Calculated properties

DFT-r2SCAN gives Pd3Mg9Ca (C2/m) (remark: metallic, and in good metals electrons carry most of the heat) a B/G of 2.25, a speed of longitudinal sound waves of 5.00 km/s, a transverse wave speed cT of 2.64 km/s, a vm of 2.95 km/s, a θD of 322 K and a glass limit of κ_lat of 0.77 W/m·K.

DFT-r2SCAN gives LaPt3Ge (P4mm) an Im ε_inter at ħω = 0.5 eV of 26, an Im ε_inter at ħω = 0.75 eV of 30, an Im ε_inter at ħω = 1 eV of 37, an Im ε_inter at ħω = 1.25 eV of 35, an Im ε_inter at ħω = 1.5 eV of 35 and an Im ε_inter at ħω = 2 eV of 17.

DFT-r2SCAN predicts that Zn2Pt9Ni (P4/mmm) has a DOS at EF of 0.87 per eV per atom.

r2SCAN + SOC gives weissbergite (thallium antimony disulfide) (P-1) a r2SCAN gap with SOC of 1.48 eV. As measured, it has a band gap of 1.67 eV (direct).

DFT-r2SCAN predicts that Ag3La (P63/mmc) has an Ag–Ag nearest-neighbor distance of 2.88 Å and a minimum La–Ag interatomic distance of 3.26 Å.

DFT-r2SCAN gives Ba2Ag4Ga3Ge (P-4m2) a width of the hyperbolic frequency range of 0.00 eV and an average interband contribution to Im(ε) in the 800–2500 nm range of 40.

r2SCAN+rVV10 shifted to the HSE06 gap predicts that ErLa2Rb3Se6 (C2/m) has a refractive index in the long-wavelength limit of 2.24, a high-frequency dielectric constant of 5.01, a refractive index at 589 nm of 2.38, a double refraction at long wavelengths of 0.113, a double refraction for 589 nm light of 0.153 and an Abbe's number of 11.

DFT-r2SCAN gives Ac3CeN4 (Pmn21) a Fermi-level DOS projected onto Ce 5d orbitals (per eV per Ce atom) of 0.045, a Fermi-level DOS projected onto Ce 4f orbitals (per eV per Ce atom) of 2.43, a Fermi-level DOS projected onto Ac 6d orbitals (per eV per Ac atom) of 0.091, a Fermi-level DOS projected onto Ac 5f orbitals (per eV per Ac atom) of 0.017 and a Fermi-level DOS projected onto N 2p orbitals (per eV per N atom) of 0.015.